When an O atom (bonded to 1 In, 2 Ga and 1 Zn; 2.69 Å from the defect) at an O vacancy holding one H (charge +1; as H on metal; the missing O was bonded to 1 In, 1 Ga and 1 Zn; nearest metals In at 1.7 Å, Ga at 2.1 Å, Zn at 2.2 Å, Zn at 2.8 Å and Ga at 3.0 Å) in amorphous InGaZnO₄ cooled from the melt at 3 K/ps is calculated with r²SCAN (remark: such values missed their lab check; a learned potential made the glass), the quadrupole coupling C_Q of ¹⁷O is -4.53 MHz and the field-gradient asymmetry η is 0.17.